| formula | system | functional | average Bader charge of Al [e] | average Bader charge of Cr [e] | average Bader charge of N [e] |
|---|---|---|---|---|---|
| rock salt AlN with Cr on 4.17% of the cation sites | stress-free, one quasi-random Al46Cr2N48 cell | r2SCAN+rVV10 | 2.54 | 1.62 | -2.51 |